At the DFT (r2SCAN) level, Sb3AsTe3 in R-3m shows a ΔE_f of -0.1 eV per atom.
At the hybrid DFT (HSE06) level, Cu2HgGeSeS3 in Cm shows a ΔE_f of -0.4 eV per atom.
At the r2SCAN+rVV10 level, Y3GeS2 in P-3m1 shows a ΔE_f of -1.9 eV per atom.
At the DFT (r2SCAN) level, Re7B3 in P63mc shows a ΔE_f of -0.2 eV per atom.
According to r2SCAN+rVV10, TcGa31Sb8As24 in R3m has a ΔE_f of -0.3 eV per atom.
According to DFT (r2SCAN), TbNiAs in P-6m2 has a ΔE_f of -1.2 eV per atom.
At the vdW-DF-cx level, Sb4SiO4(PO4)2(SO4) in Cm (without spin polarization) shows a ΔE_f of -1.8 eV per atom.
At the r2SCAN0 level, ordered Y2Ge0.25Si1.75O7 in Cm shows a ΔE_f of -3.5 eV per atom.